We ran r2SCAN meta-GGA on AlGa2Pt5 in Pbam and found that its optical reflectivity R at 450 nm is 53 %, its optical reflectivity R at 550 nm is 57 %, its optical reflectivity R at 633 nm is 63 % and its optical reflectivity R at 650 nm is 63 %.
We ran r2SCAN+rVV10 on Ba6NPSb2 in P21/c and found that its electron mass parallel to the b-axis is 0.55 m_0, its electron effective mass along a direction 7° from the reciprocal axis c* is 0.68 m_0 and its electron effective mass at 7° from the a axis is 1.4 m_0.
We ran r2SCAN meta-GGA on CrFe2V in Cmm2 and found that its average partial charge on vanadium by Bader partitioning is 0.45 e, its average partial charge on chromium by Bader partitioning is -0.05 e and its average partial charge on iron by Bader partitioning is -0.20 e.
We ran r2SCAN+U on MnO13Te6 in R-3 and found that its minimum Te–O interatomic distance is 1.86 angstrom and its minimum Mn–O interatomic distance is 2.13 angstrom.
We ran r2SCAN+rVV10 on Ba3F3Se in R-3 and found that its average partial charge on barium by Bader partitioning is 1.47 e, its average partial charge on selenium by Bader partitioning is -1.44 e and its average partial charge on fluorine by Bader partitioning is -0.88 e.
When CoPt2 in I4/mmm is calculated with r2SCAN meta-GGA, the orbital-resolved DOS at E_F for Co 3d (eV⁻¹ per Co atom) is 0.90 and the orbital-resolved DOS at E_F for Pt 5d (eV⁻¹ per Pt atom) is 0.37.
When Au2InPd8 in C2/m is calculated with r2SCAN meta-GGA, the orbital-resolved DOS at E_F for Pd 4d (eV⁻¹ per Pd atom) is 0.94, the orbital-resolved DOS at E_F for Au 5d (eV⁻¹ per Au atom) is 0.22, the orbital-resolved DOS at E_F for In 5s (eV⁻¹ per In atom) is 0.071 and the orbital-resolved DOS at E_F for In 5p (eV⁻¹ per In atom) is 0.16.
We ran r2SCAN meta-GGA on Co5PdPt2 in I4/mmm and found that its plasma energy is 6.16 eV, its rms Fermi velocity ⟨v_F²⟩^(1/2) is 4.34 ×10⁵ m/s, its figure of merit ρ_0λ is 7.94 ×10⁻¹⁶ Ω m², its min. plasma freq. is 6.04 eV, its max. plasma freq. is 6.39 eV and its resistivity scaling figure of merit ρλ for the best axis is 7.79 ×10⁻¹⁶ Ω m².
We ran r2SCAN meta-GGA on La4Ni2Zn3 in P2/m and found that its average Bader volume of La is 24.2 Å^3, its average Bader volume of Ni is 18.9 Å^3 and its average Bader volume of Zn is 25.3 Å^3.
We ran r2SCAN meta-GGA on AuNbRu in Cmcm and found that its average partial charge on niobium by Bader partitioning is 1.27 e, its average partial charge on ruthenium by Bader partitioning is -0.80 e and its average partial charge on gold by Bader partitioning is -0.47 e.
When In5Sn2 in C2/m is calculated with r2SCAN meta-GGA, the ħω_p (intraband, unscreened) is 8.61 eV, the smallest eigenvalue of the unscreened plasma frequency tensor is 8.32 eV, the lowest plasmon energy is 11.66 eV, the localized surface plasmon resonance quality factor −ε_1/ε_2 at 633 nm is 1.4, the solar absorptance of an opaque sample is 14 % and the light transmittance τ_v of a 10 nm layer is 12 %.
We ran r2SCAN+U on Cu3B7O13Br in F-43c and found that its average Bader volume of Cu is 10.2 Å^3, its average Bader volume of B is 1.1 Å^3, its average Bader volume of O is 11.1 Å^3 and its average Bader volume of Br is 30.2 Å^3.